CaPdAs₂ (calcium palladium arsenide) [P2₁/m], neutral Ca vacancy defect, supercell of 32 atoms by DFT (r2SCAN) → mean outward shift of the defect site's first shell of neighbours -0.007 Å, largest shift of a host atom 0.104 Å
SnGe5 [Pmm2], neutral Sn vacancy, 24-atom cell by DFT (r2SCAN) → mean outward shift of the defect site's first shell of neighbours -0.416 Å, largest shift of a host atom 0.583 Å
Co₅Ni₂Ge₄ (cobalt nickel germanide) [P3m1], neutral Ni vacancy defect (14-fold site), supercell of 33 atoms by DFT (r2SCAN) → mean outward shift of the defect site's first shell of neighbours -0.014 Å, largest shift of a host atom 0.102 Å
Ca-Mg-Al compound CaMg₃Al₈ [P3m1], neutral Al vacancy defect (site 3 of 4), supercell of 36 atoms by DFT (r2SCAN) → mean outward shift of the defect site's first shell of neighbours -0.021 Å, largest shift of a host atom 0.121 Å